Simulation summary

formula, space group, method, interband ε2 (0.5 eV), interband ε2 (0.75 eV), interband ε2 (1 eV), interband ε2 (1.25 eV), interband ε2 (1.5 eV), interband ε2 (2 eV)
Sc₂Zn₇, "Cmcm, #63", DFT-r2SCAN, 67, 60, 50, 43, 37, 26